Task: estimate the DFT-LDA result for C substituting for N (next to 3 Ge) in Ge3Si3N8 [P-6] (1 in 16) (remark: doubtful: it includes the strain energy of another functional's geometry).
Answer: substitution energy 3.6 eV

Q: What does GGA-PBEsol give for Sb substituting for Ge (SbGe) in FeSi-type RhGe (1 of 16 replaced)?
A: The substitution energy is 0.8 eV.

Task: estimate the GGA-PBEsol result for Mg substituting for Bi in a sheet of BiSbSe3 (1 in 4).
Answer: substitution energy -1.1 eV

Task: estimate the GGA-PBE result for B substituting for Si (site 1 of 5) in SnSi5C6 [P3m1] (1 in 15).
Answer: substitution energy 1.9 eV

Q: What does GGA-PBE give for C substituting for As (CAs) (site 1 of 4) in orthorhombic GaAl5As6 [Pmm2] (1 of 12 replaced)?
A: The substitution energy is 2.3 eV.

Task: estimate the DFT-LDA result for Ge substituting for Sb in rhombohedral SbI3 [R-3] (under -0.5% of biaxial strain in the (0001) plane, 1 in 8) (remark: doubtful: it includes the strain energy of another functional's geometry).
Answer: substitution energy 0.7 eV

Task: estimate the PET-OMat-S (machine-learned potential) result for Pt substituting for Co in AlCo [P-6m2] (1 in 18).
Answer: substitution energy -1.0 eV

Q: What does GGA-PBE give for Al substituting for In (AlIn) (5-fold site) in hexagonal In2S3 [P61] (1 of 12 replaced) (remark: doubtful: it includes the strain energy of another functional's geometry)?
A: The substitution energy is -1.2 eV.

Task: estimate the GGA-PBEsol result for Si substituting for Ga (SiGa) (2-fold site) in tetragonal PdGa5 [I4/mcm] (1 of 20 replaced).
Answer: substitution energy 0.5 eV

Q: What does PBEsol+D3(BJ) give for In substituting for Cd (InCd) in hexagonal CdS (1 of 18 replaced) (remark: doubtful: it includes the strain energy of another functional's geometry)?
A: The substitution energy is 0.8 eV.

Task: estimate the GGA-PBE result for a Zn substitutional on B (next to 3 As and 1 Sb) in GaB$_{2}$AsSb$_{2}$ [P3m1, #156] (sublattice concentration 1/8).
Answer: substitution energy -1.9 eV

Q: What does GGA-PBEsol give for Cd substituting for Y (CdY) (site 1 of 2) in rhombohedral Y3InN4 [R-3m] (1 of 12 replaced)?
A: The substitution energy is 5.5 eV.